First-principles data

Task: estimate the r2SCAN meta-GGA result for τ-Al3Co20B6.
Answer: shear modulus of elasticity 109 GPa and Young modulus 281 GPa

Q: What does r2SCAN+rVV10 give for SiB2CS2 in #156?
A: The shear modulus of elasticity is 58 GPa and the Young modulus is 139 GPa.

Q: What does r2SCAN meta-GGA give for Fe2BaO4 in #166?
A: The shear modulus of elasticity is 18 GPa and the Young modulus is 50 GPa.

Task: estimate the r2SCAN+U result for MoFeF6 in #31.
Answer: shear modulus of elasticity 27 GPa and Young modulus 62 GPa

Q: What does r2SCAN meta-GGA give for MoSr3LiO6 in #15?
A: The shear modulus of elasticity is 39 GPa and the Young modulus is 103 GPa.

Task: estimate the r2SCAN meta-GGA result for PuTh8GdLa5 in #156.
Answer: shear modulus of elasticity 27.7 GPa and Young modulus 66 GPa

Q: What does r2SCAN+U give for Li2Cr2[BO2(OH)]3(BO3) in P1?
A: The shear modulus of elasticity is 52 GPa and the Young modulus is 129 GPa.

Q: What does r2SCAN meta-GGA give for Co2MnSi in Imm2?
A: The shear modulus of elasticity is 95 GPa and the Young modulus is 240 GPa.

Task: estimate the r2SCAN meta-GGA result for Ca2Ni6AlO14 in P21/m.
Answer: shear modulus of elasticity 49 GPa and Young modulus 128 GPa

Task: estimate the r2SCAN meta-GGA result for CoFe7Hf4 in #189.
Answer: shear modulus of elasticity 86 GPa and Young modulus 217 GPa

Task: estimate the r2SCAN+rVV10 result for Mo3Co4ZnGe4 in I-42m.
Answer: shear modulus of elasticity 97 GPa and Young modulus 250 GPa

Task: estimate the r2SCAN meta-GGA result for Be3As4Se in P-4m2.
Answer: shear modulus of elasticity 57 GPa and Young modulus 138 GPa